DFT results

Compound  System  Theory  Remark  Result
isolated slab with 12 metal-atom layers built from bulk ferroelectric Pca21 Hf0.5Zr0.5O2 in the (011) orientation  [001] polar axis, Hf and Zr on alternating atomic planes, coverage per 37 Å² of 1 OH⁻ (positive face) and 1 H⁺ (negative face)  r2SCAN+rVV10  not checked against measurements  change from the bulk in the spacing between cation layers 1 and 2 (counted from the polarization's positive face) -22.0 %; change from the bulk in the spacing between cation layers 2 and 3 (counted from the polarization's positive face) 10.2 %; change from the bulk in the spacing between cation layers 3 and 4 (counted from the polarization's positive face) -2.8 %; change from the bulk in the spacing between cation layers 4 and 5 (counted from the polarization's positive face) 1.8 %; change from the bulk in the spacing between cation layers 5 and 6 (counted from the polarization's positive face) -0.9 %; change from the bulk in the spacing between cation layers 6 and 7 (counted from the polarization's positive face) 0.4 %
free-standing (111) slab of monoclinic (P21/c) HfO2 with 2 cation layers  in-plane lattice: relaxed, reference area: as cut, surfaces: bare  r2SCAN+rVV10  this method missed its lab check; the film left that phase as it relaxed, and what it became depends on the search  change from the bulk in the spacing between cation layers 1 and 2 (counted from the surface, mean of both faces) 8.5 %
isolated slab with 7 metal-atom layers built from bulk ferroelectric Pca21 ZrO2 in the (110) orientation  polar c axis, bare surfaces  r2SCAN+rVV10  this method missed its lab check  change from the bulk in the spacing between cation layers 1 and 2 (counted from the face with the higher vacuum level) -10.9 %; change from the bulk in the spacing between cation layers 2 and 3 (counted from the face with the higher vacuum level) 5.6 %; change from the bulk in the spacing between cation layers 3 and 4 (counted from the face with the higher vacuum level) -0.5 %; change from the bulk in the spacing between cation layers 4 and 5 (counted from the face with the higher vacuum level) -2.9 %; change from the bulk in the spacing between cation layers 5 and 6 (counted from the face with the higher vacuum level) 7.0 %; change from the bulk in the spacing between cation layers 6 and 7 (counted from the face with the higher vacuum level) -16.6 %
a free-standing (110) film of 3 cation layers cut from α-PbO2-type (Pbcn) SnO2  indexed on a 4.7 × 5.7 × 5.2 Å cell, bare  r2SCAN+rVV10  this method missed its lab check  change from the bulk in the spacing between cation layers 1 and 2 (counted from the surface, mean of both faces) -0.9 %
(100) slab in vacuum with 8 cation layers cleaved from bulk θ-Al2O3 (space group C2/m)  indexing cell: 11.8 × 2.9 × 5.6 Å, adsorbates: none  r2SCAN+rVV10  this method missed its lab check  change from the bulk in the spacing between cation layers 1 and 2 (counted from the surface, mean of both faces) -0.1 %; change from the bulk in the spacing between cation layers 2 and 3 (counted from the surface, mean of both faces) -0.9 %; change from the bulk in the spacing between cation layers 3 and 4 (counted from the surface, mean of both faces) -0.1 %; change from the bulk in the spacing between cation layers 4 and 5 (counted from the surface, mean of both faces) -0.3 %
isolated slab of 4 cation layers cut parallel to the (100) plane of β-Ga2O3 (space group C2/m)  indexing cell: 12.2 × 3.0 × 5.8 Å, adsorbates: none  r2SCAN+rVV10  this method missed its lab check  change from the bulk in the spacing between cation layers 1 and 2 (counted from the surface, mean of both faces) -0.1 %; change from the bulk in the spacing between cation layers 2 and 3 (counted from the surface, mean of both faces) -1.6 %
free-standing (100) film of 5 cation layers cut from body-centred tetragonal (P42/mnm) GaN  indexing cell: 5.5 × 5.5 × 3.2 Å, adsorbates: none  r2SCAN+rVV10  this method missed its lab check  change from the bulk in the spacing between cation layers 1 and 2 (counted from the surface, mean of both faces) -4.3 %; change from the bulk in the spacing between cation layers 2 and 3 (counted from the surface, mean of both faces) -1.1 %
anatase TiO2 (101) (bulk I41/amd, free-standing slab, 6 cation layers)  2×1 in-plane supercell, unpassivated  r2SCAN+rVV10  this method missed its lab check  change from the bulk in the spacing between cation layers 1 and 2 (counted from the surface, mean of both faces) 0.3 %; change from the bulk in the spacing between cation layers 2 and 3 (counted from the surface, mean of both faces) -0.3 %; change from the bulk in the spacing between cation layers 3 and 4 (counted from the surface, mean of both faces) -0.3 %
6-cation-layer free-standing (10-10) slab of hexagonal wurtzite AlN (P63mc)  cell: 2×1, cell area: 31 Å², H2O uptake: 4 per face per cell  r2SCAN+rVV10  not checked against measurements  change from the bulk in the spacing between cation layers 1 and 2 (counted from the surface, mean of both faces) 29.4 %; change from the bulk in the spacing between cation layers 2 and 3 (counted from the surface, mean of both faces) -0.2 %; change from the bulk in the spacing between cation layers 3 and 4 (counted from the surface, mean of both faces) 0.0 %